Computed values

[r2SCAN meta-GGA] Ca₂Ga₄MgZn₃ (space group P4̄m2, #115): states at the Fermi level per eV per atom of its element (Ca 3d) = 0.37, states at the Fermi level per eV per atom of its element (Zn 3d) = 0.015, states at the Fermi level per eV per atom of its element (Ga 4s) = 0.043, states at the Fermi level per eV per atom of its element (Ga 4p) = 0.63
[r2SCAN meta-GGA] Ti3Pd4Sn2 (space group P-3m1): interband ε2 (0.5 eV) = 40, interband ε2 (0.75 eV) = 35, interband ε2 (1 eV) = 32, interband ε2 (1.25 eV) = 30, interband ε2 (1.5 eV) = 25, interband ε2 (2 eV) = 17
[r2SCAN + spin-orbit coupling] LaS₃Sc (space group Pnma, #62): valence spin splitting = 0.00 meV, valence spin splitting coefficient α = 0.00 eV Å, conduction spin splitting = 0.00 meV, conduction spin splitting coefficient α = 0.00 eV Å
[r2SCAN+rVV10] HfP₆Sr₃Th₂ (space group C2/m, #12): formation energy = -1.52 eV per atom
[r2SCAN meta-GGA] CuLaMnSi₂ (space group I4̄m2, #119): nearest neighbours (Cu–Si) = 2.47 Å, nearest neighbours (Mn–Si) = 2.47 Å, nearest neighbours (Si–Si) = 2.47 Å, nearest neighbours (La–Si) = 3.20 Å
[r2SCAN meta-GGA] Al₅Ru₆W (space group Cmmm, #65): interband ε2 (3 eV) = 21, interband ε2 (5 eV) = 9.2
[r2SCAN+rVV10 shifted to the HSE06 gap] AlBa₂BiS₅ (space group Cmc2₁, #36): refractive index at long wavelengths = 2.46, electronic permittivity = 6.05, refractive index at 589 nm = 2.63, birefringence at long wavelengths = 0.082, birefringence at 589 nm = 0.105, Abbe number = 11
[r2SCAN meta-GGA] AlGd₃S₇V (space group P6₃, #173): bulk over shear modulus = 1.68, longitudinal sound speed = 4.79 km/s, transverse sound speed = 2.76 km/s, mean sound speed = 3.06 km/s, Debye temperature = 331 K, minimum lattice thermal conductivity = 0.75 W/(m K)